DFT results

Calculations on the (311) surface of Sc2CuAl [Fm-3m] with DFT (r2SCAN) yield a surface energy of 1.59 J/m2.

With r²SCAN+D4, we obtain for the (001) facet of (C16H17ONSe)(C16H17O2N) [P1, triclinic] a surface energy of 0.15 J/m2.

Calculations on the (151) surface of ScIr3Ga2 [Cmmm] with DFT (r2SCAN) yield a surface energy of 1.83 J/m2.

With DFT (r2SCAN), we obtain for the (001) facet of CrW2N3 [Cmcm, orthorhombic] a surface energy of 1.87 J/m2.

With DFT (r2SCAN), we obtain for the (01-12) facet of Sc2ZrRe3Os2 [R-3m, rhombohedral] a surface energy of 2.60 J/m2.

Calculations on the (21-34) facet of indium sesquioxide [R-3, rhombohedral] with DFT (r2SCAN) yield a surface energy of 1.26 J/m2.

Calculations on the (112) surface of NiPtSi [Pnma] (no spin) with DFT (r2SCAN) yield a surface energy of 1.66 J/m2.

With r²SCAN+rVV10, we obtain for the (110) facet of Cd3Al2Sn3As8 [P-42m, tetragonal] a surface energy of 0.86 J/m2.

Calculations on the (010) facet of BaSrSi4 [Pnma, orthorhombic] with r²SCAN+rVV10 yield a surface energy of 0.68 J/m2.

With DFT (r2SCAN), we obtain for the (110) surface of Zn2AlSiPSe4 [C2221] a surface energy of 0.61 J/m2.

With DFT (r2SCAN), we obtain for the (010) surface of Co7Ge2 [P21/m] a surface energy of 1.49 J/m2.

Calculations on the (102) facet of As15Te2S16Br15 [P1, triclinic] with r²SCAN+rVV10 (remark: may be polar) yield a surface energy of 0.22 J/m2.

With r²SCAN+rVV10, we obtain for the (001) facet of Sr4PtBO3N [P4/nmm, tetragonal] a surface energy of 0.79 J/m2.

With DFT (r2SCAN), we obtain for the (100) facet of Pd5AgAu3In [P4/nmm, tetragonal] a surface energy of 1.36 J/m2.

With DFT (r2SCAN), we obtain for the (001) facet of BaPbS4 [C2, monoclinic] a surface energy of 0.35 J/m2.

With DFT (r2SCAN), we obtain for the (101) facet of Cd2TaNbO7 [Imma, orthorhombic] a surface energy of 1.32 J/m2.

With r²SCAN+rVV10, we obtain for the (01-15) facet of InAlSbAs [R3m, rhombohedral] (remark: may be polar) a surface energy of 0.89 J/m2.

With DFT (r2SCAN), we obtain for the (112) facet of TiRu4Si5 [P4/mmm, tetragonal] a surface energy of 1.83 J/m2.

With r²SCAN+U+rVV10, we obtain for the (401) facet of dicopper oxide [C2/m, monoclinic] a surface energy of 0.75 J/m2.

Calculations on the (100) surface of Tm3Pd3Ga8 [Immm] with DFT (r2SCAN) yield a surface energy of 1.38 J/m2.

With DFT (r2SCAN), we obtain for the (10-11) facet of Y2CuAl3 [P6_3/mmc, hexagonal] a surface energy of 1.39 J/m2.

With DFT (r2SCAN), we obtain for the (113) surface of HfZrFe4Si2 [P4/mmm] (no spin) a surface energy of 2.71 J/m2.

Calculations on the (101) facet of Li2ZnSe2 [Pmm2, orthorhombic] with r²SCAN+rVV10 (remark: may be polar) yield a surface energy of 0.58 J/m2.

With DFT (r2SCAN), we obtain for the (01-11) facet of Ba3HgNb2O9 [P-3m1, trigonal] (remark: perhaps lowered by a distortion) a surface energy of 0.80 J/m2.

Calculations on the (111) surface of Rh3In5SiTe [Fmm2] with DFT-PBEsol yield a surface energy of 1.03 J/m2.

Calculations on the (001) facet of ZrW4Zn [P4/nmm, tetragonal] with DFT (r2SCAN) yield a surface energy of 1.21 J/m2.

Calculations on the (103) facet of LaTiN2 [P4/nmm, tetragonal] with DFT (r2SCAN) yield a surface energy of 1.23 J/m2.

With DFT (r2SCAN), we obtain for the (31-42) facet of La7IrO12 [R-3, rhombohedral] a surface energy of 1.06 J/m2.

Calculations on the (101) facet of Sc2Pt2SnTe [P-4m2, tetragonal] with r²SCAN+rVV10 (remark: may be polar) yield a surface energy of 1.47 J/m2.

Calculations on the (112) facet of cesium calcium orthophosphate [I-4, tetragonal] with DFT (r2SCAN) yield a surface energy of 0.52 J/m2.

With DFT (r2SCAN), we obtain for the (20-1) surface of Zn8(SeO5)(SeO4)7 [P1] (remark: may be polar) a surface energy of 0.40 J/m2.

Calculations on the (11-28) facet of Ba4Ag2As2SeS [P-3m1, trigonal] with r²SCAN+rVV10 yield a surface energy of 0.74 J/m2.